Hg2AlBr4 (space group P-1), species: Hg; r2SCAN+D4; energy to give off solid Hg 0.02 eV per Hg atom; mass that the first step gives off as Hg 13.4 %